Computed values

V_O defect in amorphous In-Mg oxide, In/Mg = 5/1 (mean of 5 O sites each with 4 In nearest neighbours, E_F = E_CBM, ½O2 reference) was studied in HSE06 (remark: a learned potential made the glass; not checked against measurements; some of its traps are shallow in r2SCAN, and may ionise in a larger cell), where its formation energy at charge 0 equals 3.24 eV.
Within r2SCAN+rVV10//rev-vdW-DF2, CH3COH_ads on platinum (111) (remark: the same calculation in rev-vdW-DF2 missed its lab check) is found to have a formation energy E_f with respect to gaseous CH4, H2O and H2 of 1.24 eV.
Within r2SCAN, extra O atom at an interstitial site near the amorphous HfO2/amorphous In2O3 interface (located 6.8 Å from interface 1 within a-In2O3, at q = +2 bonded to 1 In + 2 O, at q = -2 bonded to 4 In, E_F at the amorphous In2O3 VBM, vs molecular O2) (remark: one site in one model; the defect moves or rebonds away from this site; not checked against measurements) is found to have a formation energy of the defect with charge q = +1 of 0.26 eV and a formation energy of the defect with charge q = 0 of 0.73 eV.
Within r2SCAN, near-interface H interstitial in GeO2/Ge(001) (depth 1.9 Å in amorphous GeO2 measured from interface 2, 1 O bonds in the +1 charge state, 1 Ge bonds in the -1 charge state, E_F at VBM(Ge), chemical potential from isolated H2) (remark: one site in one model; not checked against measurements) is found to have a formation energy of the defect with charge q = +1 of -0.19 eV.
Ni(CH3NC(CH3)NCH2) on the Al-terminated Ni2Al3(10-11) surface was studied in rev-vdW-DF2 (remark: this method missed its lab check), where its ΔE_form (ref. Ni(s), CH4(g), NH3(g), H2(g)) equals 2.22 eV.
Within optB88-vdW//rev-vdW-DF2, N adatom on Si-precovered (7.9 per nm²), Si-terminated TaSi2(10-12) (simulation cell of 1.53 nm² in the surface plane) (remark: the same calculation in rev-vdW-DF2 missed its lab check on clean surfaces; the surface itself rearranges) is found to have a formation energy ΔE_f with respect to gaseous NH3 and H2 of -0.32 eV and a change in adsorption energy relative to the clean surface (positive = weaker binding) of 0.36 eV.
Ru(tmm) adsorbed on Al/Ru-terminated RuAl(110) (tmm: trimethylenemethane) was studied in RPBE//rev-vdW-DF2 (remark: the same calculation in rev-vdW-DF2 missed its lab check), where its E_f [reference phases: Ru(s), CH4(g), H2(g)] equals 5.25 eV.
Cu(cyclo[CCHCHCHCH])(P(CH3)3) adsorbed on Al/Cu-terminated θ-CuAl2(101) was studied in optB88-vdW//rev-vdW-DF2 (remark: the same calculation in rev-vdW-DF2 missed its lab check), where its ΔE_form (ref. Cu(s), CH4(g), PH3(g), H2(g)) equals 5.99 eV.
Within RPBE//rev-vdW-DF2, AlH(CH3) on the Al/Rh-terminated (110) surface of RhAl at an initial CH2CHCH2 coverage of 3.0 nm⁻² (simulation cell of 1.01 nm² in the surface plane) (remark: the same calculation in rev-vdW-DF2 missed its lab check on clean surfaces) is found to have a formation energy relative to Al(s) and CH4(g) of -0.53 eV.
Within r2SCAN, a vacancy on the Ga site near the interface of SiO2 on both polar surfaces of Al0.25Ga0.75N (5.8 Å into the Al0.25Ga0.75N from interface 1, the metal face, (0001), of Al0.25Ga0.75N against SiO2, at a site bonded to 4 N, Fermi level at the VBM of Al0.25Ga0.75N, against α-Ga) (remark: one site in one model; a broken-symmetry spin state; not checked against measurements) is found to have a formation energy of the defect with charge q = +1 of 7.13 eV.
Within r2SCAN, V_O near the HfSiO4/Si(001) interface (7.4 Å into the amorphous HfSiO4 from interface 2, the lower (001) face of Si against HfSiO4, at a site bonded to 1 Hf + 1 Si, Fermi level at the VBM of Si, against O2 molecules) (remark: one site in one model; not converged with the cell's size; a lower structure may be missing; not checked against measurements) is found to have a formation energy of the defect with charge q = +2 of 6.23 eV.
HfHCpN adsorbed on Hf/N-terminated HfN(100) was studied in rev-vdW-DF2 (remark: this method missed its lab check), where its ΔE_form (ref. Hf(s), CH4(g), NH3(g), H2(g)) equals 2.68 eV.